Calculated properties

At the ωB97M-V/SMD//B3LYP-D4 with no outer waters level, [CdF2(OH)(H2O)]⁻ in aqueous solution (distorted tetrahedral, singlet) shows a WBI of the Cd-F bond of 0.16, a Cd–hydroxido Wiberg BO of 0.27 and a Cd–OH₂ bond order (Wiberg) of 0.08.